C8H4N2 (P21/c), at 2 GPa by r²SCAN+rVV10 -> calculated smallest direct gap 3.260 eV
cubic Pt3Au (Pm-3m) by r2SCAN -> formation energy 0.1 eV per atom
orthorhombic In2Al3PAs4 (Imm2) by WC -> volume 25 Å³ per atom
triclinic Cd8GaSi (P1) by PBEsol -> volume 21 Å³ per atom
rhombohedral La3Cu7Pd2 (R-3m) by HSE06 -> density of states within about 0.4 eV of the Fermi level 0.429 states/eV per atom
trigonal In3GaN3Sb (P3m1), uniaxial ε_[0001] = +1.5%, ε_⊥ = 0 by HSE06 -> calculated band gap 0.0 eV
triclinic Ba4Hg2AsP3 (P1), ordering with P1 symmetry, 38% of pairs unlike by HSE06 -> volume 31 Å³ per atom
InGa3PBi3 (Pmm2) by r2SCAN -> formation energy -0.1 eV per atom
orthorhombic ScZr4In (Cmmm) by PET-MAD-S 1.6 (machine-learned potential) -> bulk modulus 73 GPa
rhombohedral Hf6Zn7 (R-3m) by HSE06 -> density of states within about 0.4 eV of the Fermi level 0.591 states/eV per atom
orthorhombic InGa3Al2N6 (C222), under biaxial strain of -1% in the (001) plane by PET-OMAD-S (machine-learned potential) -> volume 12 Å³ per atom
tetragonal Sc2ZrIn (P4/mmm) by PBEsol -> lowest optical phonon at the zone centre (negative if imaginary) 107.5 cm⁻¹